At the r2SCAN level, Pr5Pt3 (P6_3/mcm, #193) (remark: 4f moments left out) shows a magnetization M of 0.00 Bohr magnetons per atom.

At the r²SCAN+rVV10 level, Th2SbN2 (I4/mmm, #139) shows a magnetization M of 0.00 Bohr magnetons per atom.